## indium monoarsenide (InAs), slab cut parallel to the (110) plane, ~11 Å thick
DFT-PBEsol results
electron affinity (EA): 4.25 eV

## YScN2, slab cut parallel to the (110) plane, ~10 Å slab cut parallel to the {100} planes of the cubic parent structure
DFT (LDA) results
ionization potential: 3.51 eV

## NaCrSe2 (11-20) (R-3m), t_film = 5.6 Å
DFT-r2SCAN results
maximum local spin moment: 3.146 μB

## delafossite copper(I) gallium oxide (11-20) (R-3m), t_film = 7.4 Å
optB88-vdW results
electron affinity (EA): 4.37 eV

## ZnTiAs2S8 (C2), two-dimensional structure, N = 2 layers
rev-vdW-DF2 results
ionization potential: 6.08 eV

## Zn5S2Se3 (100) (I-4m2), t_film = 8.0 Å
PBE+D3(BJ) results
remark: doubtful: it includes the strain energy of another functional's geometry
surface energy: 0.57 J/m^2

## RbLaO2 (R-3m), P_O defect, site fraction 1/14
DFT-PBE results
remark: doubtful
maximum local spin moment: 0.315 μB

## Hf2TiVO8 (Pm), neutral V-on-Hf antisite (site 2 of 2), 24-atom cell
DFT-PBE results
net magnetic moment of the simulation cell (spin only): 2.999 μB
maximum local spin moment: 0.942 μB

## Sn2Ge2Te3Se (Cm)
DFT-r2SCAN results
formation energy from the elements: -0.17 eV atom⁻¹

## GaAlNP (11-20) (P3m1), t_film = 3.5 Å
DFT (LDA) results
surface energy: 0.59 J/m^2

## stishovite (silicon(IV) oxide), (110) slab, t_film = 11.9 Å
DFT-PBEsol results
electron affinity (EA): 4.15 eV
experiment: SiO2 (amorphous): electron affinity 0.9 eV (300 K, approximate)

## TiWSi4 (F222), neutral V_Si defect (next to 9 Si, 3 Ti and 2 W), pure-element reservoirs, 36-atom supercell
rev-vdW-DF2 results
remark: doubtful: it includes the strain energy of another functional's geometry
formation enthalpy: 1.27 eV